First-principles data

the gas-phase dissociative ionization e⁻ + Ta(NMe2) → Ta + NMe2⁺ (rearranged) + 2 e⁻ by CCSD(T)//ωB97X-D3(BJ) (remark: not checked against measurements; an atom's spin-orbit lowering may be too small) -> thermochemical reaction threshold ΔE(0 K) 9.30 eV
SiH2Cl adsorbed on Ru/Si-terminated CsCl-type RuSi(110) precovered with 14.4 Si per nm², 0.97 nm² cell by r²SCAN+rVV10//rev-vdW-DF2 (remark: the same calculation in rev-vdW-DF2 missed its lab check on clean surfaces; the surface itself rearranges) -> formation energy referenced to gas-phase SiH4, HCl and H2 -1.21 eV, change in adsorption energy relative to the clean surface (positive = weaker binding) 1.17 eV
monoclinic hafnium(IV) oxide [P21/c], defect pair of a Ca atom occupying a Hf lattice site and a Nb atom occupying a Hf lattice site, charge -1 by r²SCAN (remark: such values missed their lab check) -> initial-state O 1s BE shift vs. pristine bulk (one atom at 3.2 Å from the defect center, lower-valued of 2 distinct environments there) -0.57 eV, O 1s BE shift vs. defect-free bulk in the initial-state approximation (single atom 3.2 Å from the defect centre, higher-valued of 2 environments at this distance) -0.25 eV, O 1s XPS binding energy shift from the pristine host (initial-state approximation, one atom 3.4 Å away from the defect center) -0.02 eV, O 1s XPS binding energy shift from the pristine host (initial-state approximation, one atom 3.5 Å away from the defect center) -0.65 eV, O 1s XPS binding energy shift from the pristine host (initial-state approximation, one atom 3.8 Å away from the defect center) 0.06 eV, O 1s XPS binding energy shift from the pristine host (initial-state approximation, one atom 3.9 Å away from the defect center) -0.64 eV
β-Si3N4(0001) with 6.0 NH2 and 6.0 NH per nm², band of the N-H stretch of hydrogen-bonded NH bonded to two Si (one mode per cell) at the reacting site after the step N-H* + SiPh(OMe)3 → N-SiPh(OMe)2* + MeOH, 1.5 nm² cell by r²SCAN+rVV10 (remark: such values missed their lab check in r2SCAN+rVV10; the product may have lower forms; rough for a hydrogen-bonded group) -> 0→1 transition wavenumber (Morse oscillator estimate) 3041 cm⁻¹
moly disilicide [I4/mmm], self-supporting film (orientation (110), thickness 2.94 nm), 13 atomic layers, with 5.6 F atoms/nm² adsorbed in an ordered layer on the top face by r²SCAN -> F height above the topmost atom of the film 1.66 Å, d_min(F_ads–Si) 1.66 Å
freestanding (-111)-oriented monoclinic HfO2 (P21/c) thin film with a thickness of 6 cation layers, bare, doped with 2 Sm for Hf and 1 O vacancy per 44 Å² cell, dopants in the second cation layer by r²SCAN+rVV10 (remark: this method missed its lab check; includes a move of the O vacancy to the surface) -> energy of segregation from the centre of the film (negative if favourable) -0.522 eV per Sm
non-crystalline In–Ga–Zn oxide with [In]:[Ga]:[Zn] = 1:4:1, O atom (bonded to 2 Ga and 1 Zn; to 3 Ga and 1 Zn without the defect; 2.78 Å from the defect) at an O vacancy holding one H (charge -1; as H on metal; the missing O was bonded to 1 In and 3 Ga; nearest metals Ga at 1.8 Å, Ga at 2.0 Å, In at 2.5 Å, Ga at 2.5 Å and Ga at 3.1 Å) by r²SCAN (remark: not checked against measurements; a learned potential made the glass; metals trap two of the electrons, and in HSE06 such forms are almost never as stable as charge +1; without the cell's charged background, about 0.2 eV higher per unit of positive charge; with the core hole its sign may differ) -> initial-state ΔBE(O 1s) vs. the O mean in the defect-free film 0.18 eV, initial-state O 1s core-level binding energy shift relative to the same atom in the defect-free structure -0.18 eV
hafnium(IV) silicate [I41/amd], defect pair of an Al atom occupying a Si lattice site and an Y atom occupying a Hf lattice site, charge -1, spin 1/2, about Cs symmetry, nucleus: Hf with 8 O at 2.11 to 2.27 Å, 4.27 Å from the atom with the most spin by HSE06 (remark: the isotropic part lacks core polarization) -> isotropic hyperfine coupling constant of ¹⁷⁷Hf -1.12 MHz, ¹⁷⁷Hf anisotropic hyperfine parameter b (A∥ = a + 2b) 0.12 MHz
the aqueous oxidation of the Ge-H bond of GeH3-H by H2O2 with NH3, 3 further explicit waters, etchant at 1 mol/L, its parts already together, one-step oxidation by ωB97M-V/SMD//B3LYP-D4 (remark: this method missed its lab check; probably too high, as this functional overestimates saddles with a long O-O bond) -> Gibbs energy barrier ΔG‡ from separated reactants, new Ge-O and H-O bonds, cleaved Ge-H and O-O bonds and H transfer, 25 °C 164.0 kJ/mol
aqueous oxidation of the Si-Si bond of SiH(OSiH3)2-SiH3 (a cluster model of silicon's native oxide) by peracetic acid with HF, 3 further explicit waters, etchant at 1 mol/L, its parts already together, multistep oxidation by LC-ωPBE-D3(BJ)/SMD//B3LYP-D4 (remark: this method missed its lab check) -> free energy of activation ΔG_act (25 °C, max. rise from reactants or any prior minimum) 109.9 kJ/mol, log10 of the pseudo-first-order Eyring rate constant per bond in s⁻¹ at 25 °C and 1 mol/L preassociated etchant -6.5
layered hexagonal BeO doped with 4.17 cat% Zn, held flat, stress-free, one quasi-random Be46Zn2O48 cell by PBEsol (remark: not checked against measurements) -> E − Ewz 290.5 meV per formula unit
H interstitial in amorphous In-Ga-Sn-Zn-O with atomic ratio In:Ga:Sn:Zn = 2:1:1:2, 145-atom sample no. 2 by HSE06 (relaxed in HSE06) + transition-state theory with r²SCAN prefactors (remark: a learned potential made the glass; the activation energy is too high, to judge by measurements on In-Ga-Zn oxides) -> diffusion activation energy of the defect (charge state +1, 100–400 °C) 1.27 eV, log D0 (base 10, D0 in cm²/s) from the Arrhenius relation D = D0 exp(-Ea/kT), q = +1, 100 to 400 °C -1.2
corundum (aluminum(III) oxide), defect pair of a La atom occupying an Al lattice site and a Zr atom occupying an Al lattice site, charge 0, spin 1/2, about C3 symmetry, nucleus: O with 2 Al at 1.83 Å, 1 Zr at 2.13 Å and 1 La at 2.48 Å, 2.13 Å from the atom with the most spin, mean of 3 alike by HSE06 -> ¹⁷O principal hyperfine coupling constant (smallest in magnitude) 2.53 MHz, principal component of A(¹⁷O) with the second-largest magnitude 2.89 MHz, ¹⁷O principal hyperfine coupling constant (largest in magnitude) -7.98 MHz, core-polarisation term of the isotropic ¹⁷O HFCC 1.69 MHz
reaction Ru(acac)* → Ru(CH3C(O)CHC(CH2)O)* + H* on Ru(10-11), acac: acetylacetonate by harmonic transition-state theory on optB88-vdW//rev-vdW-DF2 (remark: the same calculation in rev-vdW-DF2 missed its lab check on barriers; close to its periodic image, so may depend on the cell's size) -> base-10 logarithm of the forward reaction rate constant in s⁻¹ at 200 °C 10.5, base-10 logarithm of the forward reaction rate constant in s⁻¹ at 300 °C 10.9, base-10 logarithm of the forward reaction rate constant in s⁻¹ at 400 °C 11.2
wurtzite AlN with Mg on 16.7% of the cation sites and Hf on 16.7% of the cation sites, (0001) film at 0% biaxial strain, one quasi-random Al32Mg8Hf8N48 cell, lowest unconstrained path found for polarization reversal in 48 formula units by r²SCAN+rVV10 (remark: not checked against measurements) -> ferroelectric switching energy barrier 64.4 meV per formula unit
Al(C2H5)2Cl adsorbed on Al-terminated D023-ZrAl3(110) by optB88-vdW//rev-vdW-DF2 (remark: the same calculation in rev-vdW-DF2 missed its lab check on binding energies; some starts fell apart, so it may be short-lived) -> adsorption free energy in the harmonic approximation at 200 °C and 10 Pa -0.26 eV, adsorption free energy in the harmonic approximation at 300 °C and 10 Pa 0.02 eV, adsorption free energy in the harmonic approximation at 400 °C and 10 Pa 0.29 eV
bare Mo(110) slab, Cl atom (bonded to 3 Mo of the surface; one of 4 alike) of reacted GeCl4 (split into Ge (on Mo) and 4 × Cl (on Mo)), coverage 0.89 per nm² by r²SCAN ΔSCF on r²SCAN+rVV10 geometries (remark: its lab check passed, but had no case like this; other products may be lower) -> Cl 2p3/2 binding energy (referenced to the Fermi level, calibrated to one measured line) 199.29 eV
reaction SiF* → F* + Si* on Si-terminated ZrSi2(021) (axes c < a < b) by harmonic transition-state theory on RPBE//rev-vdW-DF2 -> base-10 logarithm of the forward reaction rate constant in s⁻¹ at 200 °C -0.6, base-10 logarithm of the forward reaction rate constant in s⁻¹ at 300 °C 1.7, base-10 logarithm of the forward reaction rate constant in s⁻¹ at 400 °C 3.3, log10 of the reverse rate constant in s⁻¹ at 300 °C, per site at unit coverages 3.2
ferroelectric strontium bismuth tantalum oxide, Sc atom occupying a Ta lattice site, with the pure elements as reservoirs by rev-vdW-DF2 with HSE06 band edges (remark: not checked against measurements) -> formation energy with the Fermi level at midgap 1.31 eV, stable charge state q at midgap EF -2 e
clean (100) surface of MgO, C atom (bonded to 2 H, O and C; one of 4 alike) of intact adsorbed Si(OEt)4, coverage 0.71 per nm² by HSE06 ΔSCF on r²SCAN+rVV10 geometries (remark: its lab check passed, but had no case like this) -> C 1s core ionization energy (relative to the vacuum level of the surface with no adsorbate, calibrated using one experimental peak) 291.00 eV
ZrB2 [P6/mmm], Sn on B's site by optB86b-vdW on r²SCAN geometries (remark: not checked against measurements; may not be converged with the cell's size) -> Sn impurity formation energy, referenced to bulk Sn and bulk B 6.83 eV
amorphous In-Ga-Zn oxide (In:Ga:Zn = 1:1:4), O atom (bonded to 1 In, 1 Ga and 1 Zn; to 1 In, 1 Ga and 2 Zn without the defect; 1.60 Å from the defect) at interstitial H (charge -1; as a hydroxyl; nearest metals Zn at 2.3 Å, Zn at 2.7 Å, Zn at 2.7 Å, Ga at 2.8 Å and In at 2.8 Å) by r²SCAN (remark: such values missed their lab check; a learned potential made the glass; metals trap two of the electrons, and in HSE06 such forms are almost never as stable as charge +1; includes a lasting rearrangement of the glass) -> ¹⁷O quadrupolar coupling constant C_Q 3.13 MHz, EFG tensor asymmetry 0.44
layered hexagonal (held flat) GaN with Sr on 4.17% of the cation sites and Si on 4.17% of the cation sites, stress-free, one quasi-random Ga44Sr2Si2N48 cell by PBEsol (remark: the same calculation in HSE06 missed its lab check) -> calculated Eg (counting any defect levels) 1.30 eV
solid Cr(C10H10)(CO)3 (C10H10 has SMILES CC1=Cc2ccccc2C1), molecular crystal, space group P212121, 4 formula units per primitive cell by r²SCAN-D4//rev-vdW-DF2 (remark: the same calculation in rev-vdW-DF2 missed its lab check on differences between like compounds) -> static sublimation energy without vibrational contributions 115.2 kJ/mol, heat of sublimation at 298 K 109.7 kJ/mol, D4 vdW part of the vibrationless sublimation energy 62.4 kJ/mol